the rubidium potassium indium oxide Rb₄K₂In₂O₅ (#12) was studied in r2SCAN shifted to the HSE06 gap, where its n∞ equals 1.92, its electronic contribution to the dielectric constant equals 3.67, its refractive index n (λ = 589 nm) equals 2.08, its optical birefringence (λ → ∞) equals 0.178, its birefringence Δn at 589 nm equals 0.386 and its photon energy at which the direct absorption coefficient reaches 1 μm⁻¹ equals 2.60 eV.
the strontium holmium ruthenium oxide Sr₂HoRuO₆ (#14) was studied in r2SCAN shifted to the HSE06 gap, where its n∞ equals 2.21, its electronic contribution to the dielectric constant equals 4.90, its refractive index n (λ = 589 nm) equals 2.35, its optical birefringence (λ → ∞) equals 0.023, its birefringence Δn at 589 nm equals 0.048 and its photon energy at which the direct absorption coefficient reaches 1 μm⁻¹ equals 2.89 eV.
Within r2SCAN shifted to the HSE06 gap, Ag₆SeSF₂ (#1) is found to have a n∞ of 2.64, an electronic contribution to the dielectric constant of 6.98, a refractive index n (λ = 589 nm) of 3.10, an optical birefringence (λ → ∞) of 0.156, a birefringence Δn at 589 nm of 0.361 and a photon energy at which the direct absorption coefficient reaches 1 μm⁻¹ of 1.90 eV.
the neodymium neptunium oxide NdNpO₄ (#166) was studied in r2SCAN shifted to the HSE06 gap, where its n∞ equals 2.26, its electronic contribution to the dielectric constant equals 5.12, its refractive index n (λ = 589 nm) equals 2.39, its optical birefringence (λ → ∞) equals 0.047, its birefringence Δn at 589 nm equals 0.088 and its photon energy at which the direct absorption coefficient reaches 1 μm⁻¹ equals 2.62 eV.
PbGe(PO₄)₂ (#15) was studied in r2SCAN shifted to the HSE06 gap with spin–orbit coupling, where its n∞ equals 1.79, its electronic contribution to the dielectric constant equals 3.20, its refractive index n (λ = 589 nm) equals 1.81, its optical birefringence (λ → ∞) equals 0.032, its birefringence Δn at 589 nm equals 0.033 and its Vd equals 45.
Within r2SCAN shifted to the HSE06 gap, La2UN4 (Pbam) is found to have a n∞ of 2.78, an electronic contribution to the dielectric constant of 7.73, a refractive index n (λ = 589 nm) of 3.01, an optical birefringence (λ → ∞) of 0.040, a birefringence Δn at 589 nm of 0.064 and a photon energy at which the direct absorption coefficient reaches 1 μm⁻¹ of 2.75 eV.
the magnesium scandium tantalum nitride Mg₂ScTaN₄ (#10) was studied in r2SCAN shifted to the HSE06 gap, where its n∞ equals 2.74, its electronic contribution to the dielectric constant equals 7.51, its refractive index n (λ = 589 nm) equals 2.98, its optical birefringence (λ → ∞) equals 0.265, its birefringence Δn at 589 nm equals 0.355 and its photon energy at which the direct absorption coefficient reaches 1 μm⁻¹ equals 2.46 eV.
Within r2SCAN+U shifted to the HSE06 gap, KNiVO₄·H₂O (#31) is found to have a n∞ of 1.87, an electronic contribution to the dielectric constant of 3.49, a refractive index n (λ = 589 nm) of 1.91, an optical birefringence (λ → ∞) of 0.059, a birefringence Δn at 589 nm of 0.064 and a Vd of 28.
Within r2SCAN shifted to the HSE06 gap, Ca4HfN4 (P-1) is found to have a n∞ of 2.30, an electronic contribution to the dielectric constant of 5.30, a refractive index n (λ = 589 nm) of 2.46, an optical birefringence (λ → ∞) of 0.033, a birefringence Δn at 589 nm of 0.063 and a photon energy at which the direct absorption coefficient reaches 1 μm⁻¹ of 2.81 eV.
Within r2SCAN shifted to the HSE06 gap, CaCu2O3 (Pmmn) is found to have a n∞ of 2.35, an electronic contribution to the dielectric constant of 5.53, a refractive index n (λ = 589 nm) of 2.55, an optical birefringence (λ → ∞) of 1.077, a birefringence Δn at 589 nm of 1.435 and a photon energy at which the direct absorption coefficient reaches 1 μm⁻¹ of 3.50 eV.
the francium chromium fluoride FrCrF₄ (#189) was studied in r2SCAN+U shifted to the HSE06 gap, where its n∞ equals 1.55, its electronic contribution to the dielectric constant equals 2.39, its refractive index n (λ = 589 nm) equals 1.56, its optical birefringence (λ → ∞) equals 0.009, its birefringence Δn at 589 nm equals 0.010 and its Vd equals 71.
HfGeCl6 (P-31c) was studied in r2SCAN+rVV10 shifted to the HSE06 gap, where its n∞ equals 2.01, its electronic contribution to the dielectric constant equals 4.05, its refractive index n (λ = 589 nm) equals 2.09, its optical birefringence (λ → ∞) equals 0.120, its birefringence Δn at 589 nm equals 0.152 and its Vd equals 18.
Within r2SCAN shifted to the HSE06 gap, K₅Y₂Si₄O₁₃F (#11) is found to have a n∞ of 1.61, an electronic contribution to the dielectric constant of 2.58, a refractive index n (λ = 589 nm) of 1.62, an optical birefringence (λ → ∞) of 0.020, a birefringence Δn at 589 nm of 0.021 and a Vd of 65.
C₁₃H₁₀N₄S (#15) was studied in r2SCAN+rVV10 shifted to the HSE06 gap, where its n∞ equals 1.90, its electronic contribution to the dielectric constant equals 3.60, its refractive index n (λ = 589 nm) equals 2.03, its optical birefringence (λ → ∞) equals 0.356, its birefringence Δn at 589 nm equals 0.519 and its photon energy at which the direct absorption coefficient reaches 1 μm⁻¹ equals 2.28 eV.
KBa3RhO6 (R-3c) was studied in r2SCAN shifted to the HSE06 gap, where its n∞ equals 2.50, its electronic contribution to the dielectric constant equals 6.25, its refractive index n (λ = 589 nm) equals 2.21, its optical birefringence (λ → ∞) equals 0.224, its birefringence Δn at 589 nm equals 0.310 and its photon energy at which the direct absorption coefficient reaches 1 μm⁻¹ equals 1.33 eV.
Within r2SCAN+U+rVV10 shifted to the HSE06 gap, the manganese technetium bromide MnTcBr₆ (#162) is found to have a n∞ of 2.23, an electronic contribution to the dielectric constant of 4.95, a refractive index n (λ = 589 nm) of 2.53, an optical birefringence (λ → ∞) of 0.151, a birefringence Δn at 589 nm of 0.282 and a photon energy at which the direct absorption coefficient reaches 1 μm⁻¹ of 2.32 eV.